Simulation summary

At the r2SCAN level, MoCo (P4/mmm, tetragonal) shows a density of states within about 0.2 eV of the Fermi energy of 0.756 states/eV per atom, a spin polarization near the Fermi level of -25.16 % and a highest spin magnetic moment among all atomic sites of 2.039 μ_B.
According to MACE-MPA-0 (machine-learned potential), Hf2Zr3N5 (I4/mmm) has a shear modulus (VRH average) of 126.4 GPa, an E_VRH of 326.6 GPa, an elastic modulus C11 of 420.6 GPa, an elastic modulus C12 of 217.5 GPa, an elastic modulus C13 of 146.5 GPa and an elastic modulus C33 of 491.9 GPa.
At the HSE06 level, HfGeSi2N4O2 (P1) (on the lattice of TiGeSi2N4O2) shows a calculated lowest direct band-gap energy E_dir of 5.245 eV.
According to LDA, ScIn2AlO6 (R3, rhombohedral) (remark: doubtful) has a harmonic average of the effective mass of holes over crystal directions of 2.198 m_0.